Relaxed structures from a DFT study of interstitial N at the perfect basal screw dislocation in GaN (P63mc)

They can include metastable forms and reference structures, such as a clean host or a free molecule. Learned potentials proposed many of the starting structures, and made any amorphous part.

The defect in the dipole's cell (Ga288N289, charge +3), relaxed in r2SCAN:
577
Lattice="16.6421 -15.5336 1.5917 16.5744 15.5336 -1.592 0 0 12.7345" pbc="T T T"
Ga 10.366 8.075 -0.666
N 23.265 7.472 -0.638
Ga 23.244 5.553 -0.499
N 12.207 7.455 -0.499
Ga 21.42 8.113 -0.49
N 21.436 10.055 -0.481
Ga 12.217 10.654 -0.518
N 21.423 4.881 -0.371
Ga 12.219 5.499 -0.431
N 17.744 7.455 -0.401
Ga 15.903 8.086 -0.407
N 15.909 10.037 -0.42
Ga 17.749 10.676 -0.399
N 15.907 4.862 -0.317
Ga 17.737 5.508 -0.315
N 17.747 12.626 -0.326
Ga 15.917 13.253 -0.311
N 12.204 2.265 -0.19
Ga 21.319 2.943 -0.182
N 17.724 2.271 -0.132
Ga 15.885 2.913 -0.148
N 15.923 -0.321 0.131
Ga 17.745 0.322 0.099
N 21.423 -0.329 0.178
Ga 12.236 0.32 0.181
Ga 23.199 0.335 0.242
N 3.861 2.275 0.209
N 17.761 -2.908 0.305
Ga 15.919 -2.27 0.296
Ga 29.796 2.932 0.283
N 12.242 -2.917 0.398
Ga 21.439 -2.289 0.384
N 10.427 -0.32 0.383
Ga 12.241 -4.858 0.511
Ga 10.411 -2.261 0.546
N 25.956 2.263 0.533
Ga 23.295 -4.862 0.61
N 23.292 -2.891 0.557
Ga 7.61 2.903 0.553
N 7.61 4.856 0.598
N 10.4 -5.495 0.684
Ga 26.035 5.514 0.743
N 27.014 -5.493 0.869
Ga 9.442 5.486 0.947
N 9.429 7.446 0.916
Ga 24.199 8.113 0.936
Ga 6.701 -4.832 0.963
N 6.694 -2.885 0.979
Ga 27.037 -2.295 0.966
N 27.07 -0.347 1.118
N 24.205 4.871 1.054
N 20.503 7.466 1.117
Ga 13.143 8.069 1.101
N 13.151 10.021 1.07
Ga 20.508 10.687 1.127
N 28.859 -2.923 1.169
Ga 4.859 -2.264 1.183
N 9.393 2.253 1.237
Ga 24.165 2.94 1.169
N 13.148 4.861 1.187
Ga 20.486 5.527 1.224
N 14.982 7.448 1.185
Ga 18.66 8.097 1.187
N 18.67 10.044 1.187
Ga 14.992 10.658 1.175
Ga 6.649 0.354 1.32
N 18.662 4.867 1.285
Ga 14.983 5.496 1.262
N 14.997 12.61 1.261
Ga 18.671 13.265 1.277
N 4.841 -0.315 1.393
Ga 28.872 0.312 1.416
N 20.446 2.267 1.425
Ga 13.133 2.912 1.393
Ga 18.616 2.92 1.45
N 32.562 -0.33 1.451
Ga 1.175 0.325 1.481
N 14.968 2.269 1.459
N 18.668 -0.325 1.718
Ga 14.991 0.32 1.706
Ga 20.476 0.325 1.727
N 15.019 -13.273 1.754
Ga 18.685 -12.613 1.76
N 13.17 -0.323 1.789
N 28.794 2.249 1.828
Ga 4.797 2.924 1.84
N 18.691 -10.665 1.921
N 15.001 -2.913 1.904
Ga 18.671 -2.278 1.891
N 24.295 -0.318 1.927
N 13.181 -10.672 2.047
Ga 15.026 -10.023 1.953
Ga 20.532 -10.027 1.995
N 15.003 -8.082 2.009
Ga 18.686 -7.446 2.007
N 18.686 -5.495 1.99
Ga 15.002 -4.86 2.002
Ga 20.522 -4.871 2.046
N 20.515 -2.914 1.972
Ga 13.164 -2.27 1.962
Ga 9.445 0.325 1.966
N 6.593 2.247 2.021
N 20.526 -8.077 2.079
Ga 13.166 -7.443 2.097
N 13.164 -5.502 2.097
Ga 26.986 2.908 2.131
N 24.23 -5.512 2.218
N 9.463 -2.902 2.182
Ga 24.233 -2.292 2.156
Ga 6.66 5.479 2.18
N 9.459 -8.087 2.292
Ga 24.227 -7.472 2.269
Ga 9.472 -4.845 2.289
N 26.982 4.835 2.285
Ga 26.066 -4.906 2.446
N 7.633 -5.48 2.535
N 26.054 -2.951 2.481
N 23.267 7.453 2.543
Ga 10.368 8.063 2.521
Ga 7.642 -2.247 2.562
N 10.388 4.855 2.582
Ga 26.051 0.277 2.669
Ga 23.256 5.514 2.657
N 12.211 7.448 2.689
Ga 21.428 8.106 2.696
N 21.438 10.05 2.704
Ga 12.236 10.619 2.662
N 3.93 -2.899 2.774
Ga 29.815 -2.297 2.786
N 7.686 -0.305 2.766
N 23.193 2.244 2.81
Ga 10.378 2.909 2.826
N 21.426 4.873 2.807
Ga 12.221 5.493 2.756
N 17.744 7.453 2.785
Ga 15.904 8.081 2.779
N 15.91 10.031 2.768
Ga 17.75 10.674 2.787
N 15.906 4.86 2.87
Ga 17.736 5.506 2.872
N 17.749 12.624 2.86
Ga 15.92 13.252 2.872
N 2.09 -0.319 3.048
N 29.832 -0.344 2.954
Ga 3.915 0.34 3.034
N 12.205 2.266 2.997
Ga 15.882 2.911 3.041
Ga 21.379 2.93 2.968
Ga 31.649 0.313 3.058
N 17.717 2.268 3.06
N 17.764 -13.264 3.334
N 15.915 -0.323 3.316
N 21.435 -0.333 3.348
Ga 17.733 0.32 3.285
Ga 15.946 -12.618 3.363
Ga 12.237 0.32 3.366
Ga 23.227 0.333 3.366
N 3.866 2.274 3.395
Ga 29.748 2.898 3.433
N 15.933 -10.675 3.529
Ga 17.775 -10.028 3.522
N 17.756 -2.912 3.491
Ga 15.916 -2.273 3.481
N 21.458 -10.659 3.589
N 17.763 -8.081 3.594
Ga 15.925 -7.445 3.602
N 15.923 -5.499 3.595
Ga 17.76 -4.862 3.575
N 12.242 -2.921 3.583
Ga 21.433 -2.292 3.559
N 10.428 -0.32 3.568
Ga 12.25 -10.034 3.667
N 12.231 -8.096 3.696
Ga 21.454 -7.46 3.685
N 21.452 -5.505 3.653
Ga 12.239 -4.864 3.695
N 23.273 -2.927 3.721
Ga 10.412 -2.262 3.731
N 25.974 2.158 3.703
Ga 7.61 2.904 3.739
N 23.295 -8.096 3.845
Ga 23.287 -4.891 3.782
N 7.611 4.857 3.785
Ga 10.396 -7.447 3.871
N 10.399 -5.503 3.87
Ga 26.038 5.472 3.92
N 27.019 -5.507 4.06
Ga 6.701 -4.835 4.149
Ga 27.066 -2.423 4.067
N 27.15 -0.473 4.067
Ga 9.443 5.487 4.134
N 9.43 7.448 4.105
Ga 24.202 8.097 4.112
N 6.694 -2.887 4.164
N 24.207 4.838 4.229
N 28.89 -2.967 4.343
Ga 24.187 2.894 4.299
N 20.505 7.459 4.3
Ga 13.144 8.065 4.291
N 13.152 10.016 4.268
Ga 20.508 10.685 4.311
Ga 4.859 -2.265 4.369
N 9.393 2.253 4.422
N 13.149 4.862 4.376
Ga 14.985 5.495 4.449
Ga 20.493 5.517 4.399
N 14.984 7.446 4.373
Ga 18.663 8.094 4.371
N 18.669 10.042 4.373
Ga 14.993 10.656 4.36
N 14.994 12.608 4.445
Ga 28.902 0.271 4.549
Ga 6.649 0.354 4.506
N 18.666 4.865 4.469
Ga 18.668 13.265 4.464
N 4.841 -0.316 4.581
N 32.56 -0.33 4.63
N 14.969 2.269 4.649
N 20.473 2.265 4.589
Ga 13.134 2.912 4.581
Ga 18.638 2.918 4.626
Ga 1.172 0.324 4.663
N 14.999 -13.275 4.931
Ga 18.691 -12.614 4.945
N 18.667 -0.326 4.894
Ga 14.993 0.32 4.894
Ga 20.477 0.324 4.891
N 13.172 -0.323 4.975
N 28.791 2.203 5.016
Ga 4.799 2.926 5.026
N 18.694 -10.666 5.106
Ga 15.012 -10.036 5.136
N 15.001 -2.915 5.091
Ga 13.164 -2.27 5.146
Ga 18.672 -2.278 5.073
N 24.239 -0.374 5.072
Ga 9.445 0.325 5.15
N 13.167 -10.699 5.231
Ga 20.533 -10.028 5.181
N 14.997 -8.091 5.194
Ga 18.686 -7.446 5.192
N 18.685 -5.496 5.175
Ga 15 -4.862 5.186
Ga 20.522 -4.873 5.229
N 20.516 -2.917 5.153
N 6.593 2.248 5.207
N 20.526 -8.078 5.266
Ga 13.161 -7.454 5.28
N 13.163 -5.51 5.282
Ga 24.189 -2.357 5.321
Ga 26.969 2.809 5.282
N 24.229 -5.506 5.404
N 9.463 -2.903 5.365
Ga 6.661 5.486 5.367
N 9.462 -8.115 5.479
Ga 24.228 -7.47 5.454
Ga 9.471 -4.847 5.471
Ga 26.069 -0.114 5.507
N 26.964 4.76 5.484
Ga 26.067 -4.903 5.629
N 26.055 -2.924 5.648
N 7.636 -5.49 5.718
Ga 7.642 -2.248 5.745
N 23.269 7.45 5.722
Ga 10.365 8.078 5.709
N 10.388 4.858 5.768
Ga 23.257 5.51 5.817
Ga 12.228 10.638 5.846
Ga 12.219 5.499 5.942
N 12.206 7.457 5.878
Ga 21.429 8.102 5.876
N 21.438 10.047 5.887
N 3.927 -2.9 5.96
Ga 29.811 -2.308 5.965
N 7.687 -0.305 5.95
N 23.224 2.248 6.005
Ga 10.377 2.911 6.011
N 21.431 4.869 5.989
N 17.745 7.453 5.97
Ga 15.904 8.084 5.966
N 15.906 10.036 5.958
Ga 17.747 10.675 5.972
N 17.739 12.627 6.047
N 29.824 -0.353 6.133
Ga 21.398 2.927 6.134
N 15.911 4.861 6.056
Ga 17.743 5.504 6.056
Ga 15.908 13.253 6.058
N 2.081 -0.319 6.236
Ga 3.909 0.34 6.22
Ga 31.644 0.311 6.231
N 12.203 2.266 6.181
N 17.736 2.268 6.242
Ga 15.894 2.911 6.225
N 17.763 -13.265 6.513
Ga 15.942 -12.621 6.531
N 15.926 -0.321 6.502
N 21.41 -0.336 6.51
Ga 17.75 0.32 6.471
Ga 23.19 0.335 6.517
Ga 12.237 0.321 6.551
N 3.862 2.275 6.578
Ga 29.775 2.907 6.586
N 15.934 -10.677 6.709
Ga 17.774 -10.028 6.703
N 17.763 -2.908 6.679
Ga 15.92 -2.271 6.665
Ga 21.431 -2.289 6.74
N 21.461 -10.656 6.774
Ga 12.233 -10.058 6.845
N 17.764 -8.08 6.779
Ga 15.926 -7.445 6.781
N 15.926 -5.498 6.778
N 21.454 -5.498 6.84
Ga 17.763 -4.86 6.76
N 12.242 -2.919 6.766
N 10.428 -0.32 6.752
N 12.223 -8.112 6.88
Ga 21.454 -7.455 6.87
Ga 12.239 -4.861 6.875
N 23.276 -2.924 6.921
Ga 10.412 -2.262 6.914
Ga 7.611 2.906 6.923
N 23.298 -8.086 7.034
Ga 10.395 -7.444 7.044
Ga 23.288 -4.885 6.977
N 7.612 4.86 6.969
N 10.4 -5.502 7.05
N 27.103 -0.442 7.122
N 25.936 2.223 7.111
Ga 26.03 5.504 7.085
N 27.01 -5.483 7.251
Ga 6.702 -4.839 7.329
N 6.693 -2.889 7.347
Ga 27.046 -2.376 7.268
Ga 9.442 5.493 7.318
N 9.429 7.457 7.289
Ga 24.198 8.101 7.291
N 24.199 4.883 7.417
N 28.87 -2.939 7.528
Ga 24.158 2.964 7.514
N 20.509 7.457 7.484
Ga 13.138 8.083 7.478
N 13.138 10.043 7.458
Ga 14.983 10.669 7.546
Ga 20.509 10.686 7.492
Ga 4.859 -2.265 7.551
N 9.392 2.254 7.605
N 13.149 4.864 7.558
Ga 14.983 5.5 7.631
Ga 20.502 5.514 7.581
N 14.977 7.454 7.555
Ga 18.665 8.094 7.554
N 18.671 10.043 7.556
N 14.966 12.629 7.634
Ga 18.667 13.267 7.646
Ga 28.863 0.307 7.693
Ga 6.648 0.355 7.689
N 18.676 4.863 7.655
N 4.84 -0.317 7.764
N 32.534 -0.327 7.821
Ga 1.158 0.325 7.85
N 14.97 2.27 7.828
N 20.505 2.263 7.776
Ga 13.135 2.914 7.762
Ga 18.652 2.915 7.81
N 15.012 -13.277 8.106
Ga 18.686 -12.614 8.127
N 18.693 -0.319 8.088
Ga 14.995 0.321 8.076
Ga 20.514 0.32 8.087
Ga 25.813 0.501 8.066
N 13.173 -0.322 8.157
N 24.138 -0.323 8.189
N 28.831 2.246 8.169
Ga 4.797 2.927 8.208
N 18.694 -10.665 8.288
Ga 15.018 -10.03 8.312
N 15.003 -2.912 8.273
N 20.528 -2.9 8.348
Ga 13.165 -2.269 8.329
Ga 18.68 -2.272 8.26
Ga 9.445 0.325 8.333
N 13.173 -10.689 8.407
Ga 20.533 -10.024 8.365
N 14.999 -8.086 8.375
Ga 18.688 -7.442 8.375
N 18.691 -5.49 8.36
Ga 15.002 -4.859 8.367
Ga 20.528 -4.86 8.417
N 6.592 2.248 8.389
Ga 27.104 3.027 8.394
N 20.528 -8.073 8.452
Ga 13.164 -7.444 8.451
N 13.165 -5.503 8.46
N 9.463 -2.904 8.548
Ga 24.212 -2.28 8.499
Ga 6.661 5.49 8.549
Ga 24.231 -7.452 8.643
N 24.238 -5.48 8.596
N 9.462 -8.096 8.655
Ga 9.471 -4.847 8.653
N 26.993 4.89 8.666
Ga 26.071 -4.863 8.825
N 7.634 -5.489 8.901
N 26.063 -2.853 8.854
Ga 7.642 -2.247 8.927
N 10.388 4.859 8.949
N 23.27 7.46 8.914
Ga 10.364 8.088 8.892
Ga 23.259 5.53 9.009
Ga 12.205 10.679 9.03
N 3.926 -2.899 9.142
N 7.687 -0.305 9.132
Ga 12.218 5.502 9.124
N 12.202 7.461 9.058
Ga 15.903 8.089 9.146
Ga 21.427 8.108 9.061
N 15.906 10.042 9.135
N 21.439 10.051 9.07
Ga 29.783 -2.278 9.151
Ga 10.377 2.912 9.193
N 15.91 4.864 9.236
N 21.442 4.864 9.181
Ga 17.741 5.506 9.235
N 17.743 7.455 9.15
Ga 17.747 10.678 9.153
N 17.737 12.63 9.227
Ga 15.906 13.261 9.241
N 29.726 -0.31 9.335
N 23.288 2.259 9.251
Ga 21.385 2.922 9.335
N 2.079 -0.317 9.416
Ga 3.907 0.341 9.401
Ga 31.616 0.318 9.415
N 12.204 2.266 9.362
N 17.732 2.27 9.417
Ga 15.891 2.914 9.404
N 17.758 -13.264 9.697
Ga 15.939 -12.619 9.712
N 15.927 -0.32 9.683
N 21.481 -0.308 9.731
Ga 12.237 0.321 9.733
Ga 17.75 0.323 9.652
Ga 15.921 -2.269 9.847
Ga 23.301 0.335 9.792
N 3.86 2.276 9.76
Ga 29.78 2.944 9.776
N 15.933 -10.674 9.89
Ga 17.775 -10.026 9.885
Ga 17.763 -4.857 9.942
N 12.242 -2.919 9.948
N 17.763 -2.906 9.86
Ga 21.451 -2.269 9.935
N 10.428 -0.32 9.934
N 26.55 0.87 9.875
N 21.461 -10.654 9.957
Ga 12.274 -9.996 10.023
N 17.764 -8.078 9.96
Ga 15.927 -7.44 9.963
N 15.926 -5.494 9.96
N 21.47 -5.483 10.023
N 12.236 -8.072 10.061
Ga 21.46 -7.444 10.053
Ga 12.24 -4.861 10.058
N 23.309 -2.864 10.115
Ga 10.412 -2.261 10.096
N 26.349 2.124 10.143
Ga 7.61 2.905 10.104
N 7.611 4.858 10.149
N 23.3 -8.081 10.215
Ga 10.395 -7.438 10.229
N 10.399 -5.498 10.235
Ga 23.301 -4.844 10.167
Ga 26.05 5.517 10.293
N 27.007 -5.471 10.432
Ga 6.702 -4.835 10.512
N 6.693 -2.886 10.529
Ga 26.988 -2.276 10.469
Ga 9.44 5.492 10.498
N 9.427 7.453 10.467
Ga 24.199 8.114 10.481
N 24.211 4.872 10.625
N 13.137 10.052 10.621
N 28.815 -2.861 10.713
Ga 4.859 -2.264 10.733
N 13.149 4.863 10.738
N 14.976 7.457 10.735
N 20.506 7.462 10.665
Ga 13.137 8.089 10.652
Ga 18.662 8.096 10.735
N 18.67 10.044 10.736
Ga 14.986 10.669 10.726
Ga 20.508 10.689 10.675
N 26.964 -0.016 10.763
N 9.392 2.253 10.787
Ga 23.898 3.023 10.844
N 18.668 4.867 10.835
Ga 14.981 5.503 10.812
Ga 20.493 5.521 10.766
N 14.975 12.624 10.812
Ga 18.668 13.268 10.826
N 4.84 -0.315 10.944
Ga 6.648 0.355 10.87
Ga 13.134 2.913 10.943
N 32.529 -0.319 10.995
Ga 1.157 0.327 11.028
Ga 29.006 0.404 11.001
N 14.97 2.27 11.008
N 20.476 2.274 10.961
Ga 18.632 2.92 10.99
N 15.003 -13.272 11.295
Ga 18.685 -12.612 11.31
N 13.173 -0.322 11.339
N 18.687 -0.319 11.266
Ga 14.994 0.321 11.257
Ga 20.501 0.33 11.267
Ga 18.68 -2.272 11.442
N 28.856 2.298 11.396
Ga 4.796 2.926 11.39
N 18.693 -10.663 11.471
Ga 15.029 -10.021 11.498
Ga 20.533 -10.022 11.546
N 18.691 -5.491 11.541
N 15.003 -2.91 11.455
N 20.527 -2.904 11.523
Ga 13.165 -2.269 11.512
N 24.311 -0.264 11.54
Ga 9.444 0.325 11.516
N 13.18 -10.665 11.584
N 15.003 -8.08 11.559
N 20.529 -8.071 11.63
Ga 13.17 -7.433 11.644
Ga 18.688 -7.442 11.557
N 13.166 -5.495 11.647
Ga 15.004 -4.856 11.551
Ga 20.527 -4.862 11.597
N 6.591 2.248 11.571
N 9.463 -2.9 11.731
Ga 24.236 -2.242 11.723
Ga 6.66 5.485 11.728
N 9.458 -8.088 11.845
Ga 24.232 -7.448 11.824
N 24.244 -5.476 11.776
Ga 9.472 -4.843 11.838
Ga 27.065 2.969 11.809
N 26.997 4.867 11.844
Ga 26.076 -4.847 12.008
N 26.078 -2.843 12.047
N 7.634 -5.48 12.086
Ga 7.642 -2.246 12.111
N 10.388 4.856 12.13
N 3.927 -2.897 12.323
Ga 29.791 -2.284 12.347
N 7.686 -0.304 12.315
N 23.141 2.262 12.443
Ga 10.377 2.91 12.375
N 29.807 -0.329 12.544
Ga 25.95 0.398 12.507
N 2.081 -0.316 12.593
Ga 3.909 0.341 12.582
Ga 31.654 0.319 12.625
N 17.758 -13.263 12.88
Ga 15.94 -12.616 12.903
N 15.933 -10.673 13.076
N 21.458 -10.657 13.138
Ga 17.776 -10.026 13.07
N 17.765 -8.079 13.143
Ga 15.929 -7.439 13.15
N 15.926 -5.494 13.144
Ga 17.763 -4.859 13.125
Ga 12.272 -10.013 13.212
N 12.236 -8.081 13.245
Ga 21.457 -7.45 13.235
N 21.462 -5.491 13.205
N 23.297 -8.09 13.391
Ga 10.398 -7.435 13.419
